- clean a-Al2O3 slab, surface O atom (bonded to 2 Al; 0.9 Å below the surface's top heavy atom): HSE06 ΔSCF on r2SCAN+rVV10 geometries (remark: one small patch, and a learned potential made the glass) O 1s binding energy (referenced to the vacuum level, calibrated to one measured line) 536.91 eV, EB(O 1s) − EB(substrate O 1s) 0.09 eV
- SiO2(101) (α-cristobalite, single SiOH: 4.9 nm⁻²), surface O atom (bonded to Si, and to Zr of the adsorbate; 0.3 Å below the adsorbate-free surface's top heavy atom) beside reacted Zr(NMe2)4 (turned into C8H26N4Zr (with H2 from the slab, on O)), coverage = 0.61/nm2: HSE06 ΔSCF on r2SCAN+rVV10 geometries (remark: its lab check passed, but had no case like this; other products may be lower) O 1s core-electron binding energy (CEBE) from the adsorbate-free substrate's vacuum level on a scale anchored to one measured line 536.30 eV, EB(O 1s) − EB(substrate O 1s) -1.66 eV
- clean (-111)-oriented monoclinic HfO2 surface, surface O atom (bonded to Hf, and to Hf of the adsorbate; 0.4 Å above the adsorbate-free surface's top heavy atom) beside the adsorbed product of the step HfCl3* → HfCl2* + Cl* (earlier: HfCl4 dissociates at its bond to Cl), coverage = 0.76/nm2: r2SCAN ΔSCF on r2SCAN+rVV10 geometries (remark: its lab check passed, but had no case like this; the product may have lower forms) O 1s core-electron binding energy (CEBE) from the adsorbate-free substrate's vacuum level on a scale anchored to one measured line 534.96 eV, EB(O 1s) − EB(substrate O 1s) -0.52 eV, initial-state part of BE(O 1s) − BE(substrate O 1s) -0.61 eV, O 1s XPS shift due to final-state effects, measured from the substrate's own peak 0.09 eV
- TiN(111)/Hf0.5Zr0.5O2/TiN(111) heterostructure with an orthorhombic Hf0.5Zr0.5O2 layer, O atom (bonded to 3 Ti at 2.18 to 2.25 Å and 2 Zr at 2.26 to 2.27 Å; 1.3 Å outside the electrode's outer plane that the polarization points towards) in a stack: PBEsol ΔSCF on r2SCAN geometries (remark: atoms' shifts narrowly missed their lab check; one small model of the interface; the stack's own moments are left out; the oxide's binding energies are probably too high) XPS binding energy of O 1s with respect to the Fermi level, calibrated to a single experimental line 531.54 eV